Calculated properties

reduced-density amorphous SiO2, one triplet O2 molecule, at the bottleneck in one periodic cell, closest contact 3.04 Å between O of the gas and O of the glass, opening centred 3.41 Å from the nearest atom of the undisturbed structure by r²SCAN on r²SCAN+rVV10 geometries (remark: not checked against measurements; the glass is a bond-switching model; the search can miss sites where the gas takes an electron or reacts; the top is approximate, as no saddle converged) → permeation barrier (highest point on the lowest-barrier path through the glass, relative to the free gas) -0.05 eV, diffusion activation energy E_D (maximum along the most favourable pathway through the glass, measured from the most stable site) 0.06 eV
porous OSG low-k dielectric (SiCOH) with Si:CH3 = 3:2 (represented by Si27C18O45H54), one HF molecule, at the limiting aperture of a single model cell, centered 2.59 Å from the closest atom of the undeformed glass, with a nearest contact of 2.27 Å from diffusant H to network O by r²SCAN+rVV10 (remark: not checked against measurements; the glass is a bond-switching model; a lower path may be missing) → permeation barrier (highest point on the lowest-barrier path through the glass, relative to the free gas) -0.24 eV, diffusion activation energy E_D (maximum along the most favourable pathway through the glass, measured from the most stable site) 0.28 eV, ΔZPE (permeation barrier) 0.04 eV